DFT results

Crystal  Case  Theory  Remark  ΔE$_{diss}$(0 K) [eV]
gas-phase dissociation As(OH)(OiPr)2 → As(OiPr)2 + OH  -  B2GP-PLYP-D3(BJ)//ωB97X-D3(BJ)  not checked against measurements  3.85
YCl$_{3}$(pyridine) → YCl$_{3}$ + pyridine, isolated molecules  py: pyridine  PBE0-D3(BJ)//ωB97X-D3(BJ)  not checked against measurements  1.63